DFT results

When tetragonal BaCuS2 (P4/nmm, tetragonal) is calculated with r2SCAN+rVV10, the density is 4.94 g/cm³, the energy above competing phases is -20 meV/atom, the cohesive energy is 4.52 eV/atom and the states at Fermi level is 0.41 per eV per atom. We ran r2SCAN+rVV10 on BaI3Br3 (Fmm2) and found that its energy of formation is -1.01 eV/atom. When Cs2AgBi (Cmcm) is calculated with r2SCAN+rVV10, the net moment is 0.00 μB/atom. When hexagonal ScBC (P6_3/mmc, hexagonal) is calculated with r2SCAN+rVV10, the volume is 8.9 Å³/atom. We ran phonons alone in r2SCAN, at 300 K on trigonal Zr3CN2 (P-3m1, trigonal) and found that its mean free path of electrons at 300 K in r2SCAN is 6.0 nm. When cubic KBaTa2O6 (Fm-3m, cubic) is calculated with r2SCAN, from the optical spectrum, the plasma energy of the free electrons is 3.95 eV. We ran r2SCAN+rVV10 on monoclinic La4GeBr5 (C2/m, monoclinic) and found that its net moment is 0.00 μB/atom. When anti-Ruddlesden-Popper Ca4Sb2O (I4/mmm, tetragonal) is calculated with r2SCAN+rVV10, the lowest optical vibration at Γ is 84 cm⁻¹, the highest vibration at Γ, with the longitudinal shift is 399 cm⁻¹ and the mean frequency of the polar vibrations is 107 cm⁻¹. We ran r2SCAN+rVV10 with independent particles and r2SCAN+rVV10's gap on tetragonal MgIn2SnP4 (I-4, tetragonal) and found that its electronic permittivity by independent particles is 9.35 and its spread of the onset of absorption between polarisations is 0.06 eV. When LiVMo3O12 (P1) is calculated with r2SCAN+rVV10, the calculated band gap is 2.33 eV. When RbSrPSe2S2 (Pnma) is calculated with r2SCAN+rVV10, the energy of formation is -1.29 eV/atom. When tetragonal KPt2Sn2 (P4/nmm, tetragonal) is calculated with r2SCAN+rVV10, the width of the hyperbolic range of photon energy is 0.00 eV, the chroma C* is 7, the lightness L* is 84, the redness a* is -3, the yellowness b* is 6 and the least plasma energy over polarisations is 2.84 eV.